First-principles data

We ran GFN1-xTB (tight binding) on GaAl3P2As2 (space group Pm) (+2% (001) biaxial strain) and found that its strain-induced change in total energy is 6.980 meV/atom and its ⟨σ_∥⟩ (tension positive) is 2.498 GPa. We ran PBE on B6P (space group R-3m) (-0.5% [0001] uniaxial strain) and found that its strain-induced change in total energy is 0.281 meV/atom and its axial stress under uniaxial loading (tensile positive) is -1.937 GPa.